Q: What does DFT-r2SCAN give for monoclinic Cu2HgSiSe3S (space group #8)?
A: The bulk modulus B is 69 GPa.

Task: estimate the DFT-r2SCAN result for orthorhombic W3Ni2Ir2 (space group #65).
Answer: bulk modulus B 325 GPa